{"formula": "Hf0.5Zr0.5O2 (orthorhombic) between TiN(111) contacts", "case": "interstitial N (1.4 Å outside the electrode's outer plane that the polarization points towards; nearest its centre are N at 0.0 Å, Ti at 2.1 Å and Ti at 2.2 Å) in a stack", "xc": "PBEsol on r2SCAN geometries", "remark": "atoms' shifts narrowly missed their lab check; one small model of the interface; the stack's own moments are left out", "defect-induced Ti 2p BE shift in the initial-state approximation (one atom, 2.1 Å from the defect center) [eV]": 0.16, "defect-induced Ti 2p XPS binding energy shift in the initial-state approximation, averaged over 2 atoms located 2.2 Å from the center of the defect [eV]": 0.20, "defect-induced Zr 3d BE shift in the initial-state approximation (one atom, 2.2 Å from the defect center) [eV]": -0.23, "defect-induced Zr 3d BE shift in the initial-state approximation (one atom, 2.3 Å from the defect center) [eV]": 0.23, "defect-induced chemical shift of the oxygen 1s binding energy (initial state, one atom, lower-valued of 2 environments at 3.0 Å from the defect centre) [eV]": -0.13, "defect-induced O 1s core-level binding energy shift (initial-state approximation, single atom at 3.0 Å from the defect centre, higher-valued of 2 groups there) [eV]": -0.07}
{"formula": "H-saturated diamond(111) with every topmost C atom capped by one H", "case": "etch step (*C)3CH + H2O(g) + H2O(g) → (*C)3C(OH) + H2(g) + H2O(g) (H2O replacing H, with a second H2O as the proton's relay), 0.88 nm² surface cell", "xc": "r2SCAN+rVV10", "remark": "its k-points omit Γ, so the gap may be too wide", "E_HOMO (slab, before reaction, vs. vacuum) [eV]": -3.98, "energy of the lowest unoccupied state of the initial slab, referenced to vacuum [eV]": -0.58, "slab HOMO energy vs. vacuum after reaction, with any gas-phase product removed [eV]": -4.11, "bottom of the slab's unoccupied states relative to vacuum at the end of the step, with any evolved gas removed [eV]": -0.69}
{"formula": "HBr* scission (→ Br* + H*) on HfSi(210), Si-terminated, with lattice parameters b < c < a", "xc": "harmonic transition-state theory on RPBE//rev-vdW-DF2", "remark": "the saddle is mainly another motion than the bond's breaking", "200 °C forward rate constant, log10(k/s⁻¹)": 12.9, "300 °C forward rate constant, log10(k/s⁻¹)": 12.9, "400 °C forward rate constant, log10(k/s⁻¹)": 12.9, "300 °C reverse rate constant per site at unit coverages, log10(k/s⁻¹)": 1.1, "log10 of the reaction probability per gas-surface collision at 300 °C": -0.7}
{"formula": "heavily Nb-doped α-Ga2O3 (R-3c), [Nb] = 6.5×10²⁰ cm⁻³ (1.56% of Ga sites)", "case": "without spin-orbit coupling, periodic arrangement of neutral dopant atoms, undoped bulk r2SCAN cell dimensions", "xc": "TASK on r2SCAN geometries", "remark": "not checked against measurements", "total moment μ_tot per dopant [μ_B]": 1.98, "site-projected magnetic moment of Nb [μ_B]": 1.57, "local magnetic moment on the neighbors of Nb [μ_B]": -0.04}
{"formula": "β-ZrF4(-111)", "case": "ligand transfer F* + In(CH3)3 → CH3* + InF(CH3)2, which hands CH3 to a top Zr atom (originally bonded to 6 F), 1.80 nm² cell", "xc": "r2SCAN+rVV10", "remark": "a ligand has nearly transferred in the adsorbed state; the saddle may be that of another motion", "ZPE correction to Ea (from the adsorbed state) [eV]": -0.01}
{"formula": "Rh_Si defect 4.2 Å beneath the Si-terminated MnP-type RhSi(011) surface", "case": "b < a < c setting", "xc": "RPBE on rescaled rev-vdW-DF2 geometries", "remark": "the same calculation in rev-vdW-DF2 missed its lab check on pure metals", "Rh_Si defect formation energy with chemical potentials from solid Rh and solid Si [eV]": 3.21}
{"formula": "interstitial O near the orthorhombic Hf0.5Zr0.5O2(100)/amorphous SiO2 interface", "case": "0.8 Å into the amorphous SiO2 from interface 2, bonded to 1 O + 1 Si at charge +2, bonded to 1 Hf + 2 Si at charge -2, Fermi level at the VBM of orthorhombic Hf0.5Zr0.5O2, against O2 molecules", "xc": "HSE06 hybrid DFT", "remark": "one site in one model; not checked against measurements", "E_form(q = +1) [eV]": -0.93, "E_form(q = 0) [eV]": 0.55, "E_form(q = -1) [eV]": 3.91}
{"formula": "a-Al2O3 on a-In3GaZn2O8", "case": "In atom (bonded to 4 O at 2.08 to 2.16 Å and 1 N at 2.19 Å; bonded to the added N; 6.4 Å into the amorphous In3GaZn2O8 from the interface) at an O vacancy with added N (charge +1; 7.0 Å into the amorphous In3GaZn2O8 from the interface) in a stack", "xc": "r2SCAN ΔSCF on HSE06 geometries", "remark": "atoms' shifts narrowly missed their lab check; one small model of the interface; includes a wider rearrangement of the stack", "indium 3d binding energy minus its average over the interior of the amorphous In3GaZn2O8 lacking the defect [eV]": 0.06}
{"formula": "a-SiO2 surface with OH coverage of 4.1 nm⁻²", "case": "etch step (*O)3SiF + HCl(g) + NH3(g) → (*O)2SiClF + *OH + NH3(g) (HCl breaking the Si-O back bond, with NH3 as the proton's relay), Si site, starting coordination 1 F (1.58 Å) + 3 O (1.60, 1.61, 1.63 Å), rupture of the 1.63 Å bond, lateral cell area 1.45 nm²", "xc": "HSE06-D3(BJ)//r2SCAN+rVV10 with a ωB97M-V cluster correction", "remark": "not checked against measurements; one patch of a glass that a learned potential made; one site of one small amorphous model; the reference surface relaxed to a lower form; the surface is metastable, as it has a lower form", "energy of reaction for infinitely separated reactants and products [eV]": -0.66, "reaction energy before product desorption (relative to isolated reactants) [eV]": -1.55, "desorption energy E_des of the volatile product [eV]": 0.88}
{"formula": "wurtzite GaN", "sg": "P63mc", "case": "Li on Ga's site next to Si on Ga's site, charge +1, spin 1, about C1 symmetry, nucleus: Ga with 4 N at 1.93 to 1.98 Å, 1.94 Å from the atom with the most spin", "xc": "DD-PBE0 on HSE06 geometries", "remark": "the isotropic part lacks core polarization", "Fermi contact term for ⁶⁹Ga [MHz]": -55.5, "b(⁶⁹Ga) (axial hf term, A∥ = a + 2b) [MHz]": 1.16}
{"formula": "A-type lanthanum oxide", "case": "Y_La-V_O pair, charge -1, spin 1/2, on the O site with 6 La at a mean 2.73 Å, about C1 symmetry, nucleus: Y with 6 O at 2.22 to 3.05 Å, part of the defect, 5.19 Å from the atom with the most spin", "xc": "HSE06 hybrid DFT", "remark": "this charge is never the stable one; the defect's images may have set the spin's place; the isotropic part lacks core polarization", "⁸⁹Y principal hyperfine coupling constant (smallest in magnitude) [MHz]": -0.69, "⁸⁹Y hyperfine A-tensor eigenvalue of second-largest magnitude [MHz]": -1.03, "⁸⁹Y HFC principal value (largest in magnitude) [MHz]": -3.84}
{"formula": "C diffusion along the Σ9 (114)[1-10] STGB in bcc Mo", "xc": "r2SCAN meta-GGA", "remark": "this method missed its lab check", "segregation energy referenced to the solute's lowest-energy site in bulk Mo (negative values favor segregation) [eV]": -2.73}
{"formula": "a-Si:H (10% H, H12Si108 cell)", "case": "reaction Si-H + CH3OH → Si-OCH3 + H2 of one molecule with one Si-H bond, at a single 1.5 Å bond chosen to give a low transition state, with the attacked Si bonded to H at 1.50, Si at 2.32, Si at 2.36 and Si at 2.37 Å and the departing H bonded to 1 Si", "xc": "rev-vdW-DF2 on r2SCAN+rVV10 geometries", "remark": "barely checked against measurements; a learned potential made the glass; some cells of the glass have a lower form; probably about 0.2 eV too low, to judge by coupled cluster on molecules", "ETS (vs. free gas + empty glass) [eV]": 1.19}
{"formula": "clean GaSb(110)", "case": "neutral C atom on Sb's site, 1.58 nm² cell", "xc": "r2SCAN+rVV10", "average C–host bond length in the topmost atomic layer [Å]": 1.98, "d_mean of the C–host bonds, C in the 2nd atomic layer [Å]": 2.04, "d_mean of the C–host bonds, C in the 3rd atomic layer [Å]": 2.06, "average carbon–host bond distance in the fourth atomic layer [Å]": 2.06, "average bond length between a C atom in the sixth atomic layer and its host neighbors [Å]": 2.06}
{"formula": "amorphous Ga-Zn mixed oxide with a molar Ga-to-Zn ratio of 2:1", "case": "Ga atom (with a share of the trapped electrons; neighbours O at 1.85, 1.89 and 1.91 Å; nearest metal Ga at 2.44 Å; 1.5 Å from the defect) at an O vacancy (charge 0; the missing O was bonded to 2 Ga and 1 Zn; nearest metals Ga at 1.2 Å, Ga at 1.5 Å, Zn at 2.7 Å, Ga at 3.5 Å and Zn at 3.6 Å)", "xc": "HSE06 on r2SCAN geometries", "remark": "such values missed their lab check; a learned potential made the glass; includes a lasting rearrangement of the glass", "C_Q(⁷¹Ga) [MHz]": -22.5, "asymmetry parameter of the nuclear quadrupole interaction": 0.35}
{"formula": "amorphous InGaZnO4 generated with a cooling rate of 3 K/ps", "case": "In atom (neighbours O at 2.03, 2.11 and 2.18 Å; H at 1.77 Å; nearest metal In at 3.06 Å; 1.77 Å from the defect) at an O vacancy with one H 2.5 Å away (charge 0; as H on metal; the missing O was bonded to 3 In; the metals nearest to the vacant site are In at 2.1 Å, In at 2.1 Å, In at 2.2 Å, Zn at 2.9 Å and Ga at 3.5 Å)", "xc": "LAK on r2SCAN geometries", "remark": "not checked against measurements; a learned potential made the glass; it may ionize in a larger cell; the isotropic part lacks core polarization; this form is never the stable one in HSE06", "¹¹⁵In Fermi contact hyperfine coupling [MHz]": 387, "¹¹⁵In A-tensor principal value (smallest by absolute value) [MHz]": 348, "¹¹⁵In hyperfine coupling tensor principal component (intermediate in magnitude) [MHz]": 351, "principal ¹¹⁵In hyperfine coupling constant of greatest magnitude [MHz]": 462}
{"formula": "dimerized Si(100) (2×1) with a single Cl chemisorbed on every dimer atom", "case": "one impact of a neutral 25 eV Ne atom, normal incidence, impact parameter 1.91 Å to Si (1.2 Å below the top) and 0.14 Å to another Si (2.5 Å below the top), slab at 0 K", "xc": "r2SCAN molecular dynamics", "remark": "the slab is thin for this impact; one trajectory, not a mean", "kinetic energy of the retained atoms at the end of the 414 fs run [eV]": 4.23, "potential energy change at the end of the simulation (414 fs) [eV]": 11.03, "time-integrated power lost through damping to the surrounding solid at the end of the 414 fs trajectory [eV]": 9.36}
{"formula": "ZrO2 (polar orthorhombic, No. 29) doped with Mg and Mo on 3.12% and 3.12% of the cation sites respectively", "case": "at zero stress, one Zr30MgMoO64 SQS realization, spatially uniform switching, roles of polar and spacer layers exchanged", "xc": "r2SCAN+rVV10", "remark": "not checked against measurements; the band's highest image may be no saddle; another path to the same state is lower", "polarization reversal barrier [meV per formula unit]": 87.5}
{"formula": "HfSiO4 in the amorphous state", "case": "reaction Si-O + NH3 → Si-NH2 + H-O of one molecule with one Si-O bond, at a typical Si–O–Si linkage of 133°, breaking bond 1.62 Å, target Si bonded to 4 O, leaving O to 2 Si", "xc": "PBE0-D3(BJ) on r2SCAN+rVV10 geometries", "remark": "the same calculation in r2SCAN+rVV10 missed its lab check on reaction energies; a learned potential made the glass; other bonds change too; the search is unsure in glasses with a metal; the search may have missed a lower form", "ΔrE relative to the infinitely separated molecule and glass, negative if exoergic [eV]": -0.55}
{"formula": "aqueous conversion of [Ga(C8H4O4)(H2O)4]⁺ (octahedral, singlet, ligand bound by 2 carboxyl O) to [Ga(C8H5O4)(OH)(H2O)3]⁺ (trigonal bipyramidal, singlet, ligand bound by 1 carboxyl O, protonated at carboxyl O)", "case": "balanced by liquid water; ligand, in any protonation state: phthalate", "xc": "ωB97M-V/SMD//B3LYP-D4 with no outer waters", "remark": "not checked against measurements", "ΔG°(25 °C) [kJ mol⁻¹]": 14.9}
{"formula": "Zn adatom on Re(0001)", "xc": "transition-state theory on PBEsol with r2SCAN+rVV10's prefactor", "remark": "the same calculation in r2SCAN+rVV10 missed its lab check on barriers; only a scale, as the barrier is under 3 kT", "rate constant k_hop(250 °C) per path, easiest direction [s⁻¹]": 1.1e+11, "rate constant k_hop(400 °C) per path, easiest direction [s⁻¹]": 2.1e+11}
{"formula": "Cu substituting for Ni at the coincidence interface of NiAl(110) with Ru(0001)", "case": "most stable site, one solute atom per 0.93 nm², matched at 8:15 surface cells, rotated by 30°, Ru strained by -0.2% and -2.2%", "xc": "r2SCAN meta-GGA", "remark": "an idealized interface, with no sites tried inside the Ru", "closest Cu-Al separation at the solute atom [Å]": 2.42, "closest Cu-Ni separation at the solute atom [Å]": 2.45, "closest Cu-Ru separation at the solute atom [Å]": 2.48, "Bader charge of solute Cu [e]": -0.84, "Voronoi volume of the Cu solute [Å³]": 12.9}
{"formula": "Te-site-doped ZnTe (F-43m) with 2.8×10²⁰ I atoms per cm³ (1.56% of that sublattice)", "case": "neutral dopants in a periodic supercell, lattice constants fixed at the undoped r2SCAN+rVV10 values, without SOC", "xc": "LAK on r2SCAN geometries", "remark": "not checked against measurements", "Ω_cell × rms electron–dopant matrix element Mkk′ for k and k′ 0.90 Å⁻¹ apart at 0.42 eV from the band edge [eV Å³]": 110}
{"formula": "amorphous 4:1:1 indium-gallium-zinc oxide", "case": "In atom (bonded to 5 O; to 6 O without the defect; 2.52 Å from the defect) at an O vacancy (charge 0; the missing O was bonded to 3 In; nearest metals In at 1.7 Å, In at 2.1 Å, In at 2.5 Å, In at 3.1 Å and In at 3.1 Å)", "xc": "HSE06 on r2SCAN geometries", "remark": "such values missed their lab check, which had only other elements; a learned potential made the glass; it may ionize in a larger cell", "¹¹⁵In NMR quadrupolar coupling parameter C_Q [MHz]": 108}